First-principles data

formula & symmetry & method & cell volume per atom [Å^3/atom] \\
\hline
Ti3MoN4 & Pm-3m & r²SCAN & 10 \\
AgRhSnS₄ & Imma & r²SCAN & 20 \\
Cs₂LiPO₄ & Cmc2₁ & r²SCAN & 18 \\
MnSe2I12 & C2/m & r²SCAN+U+rVV10 & 46 \\
Mg₈V₅O₁₆ & P1 & r²SCAN+U & 10 \\
CuAlSnS₄ & Imma & r²SCAN & 19 \\
BaSrO₂ & P4/mmm & r²SCAN & 19 \\
InGeSe₃ & P3̄1m & r²SCAN+rVV10 & 26 \\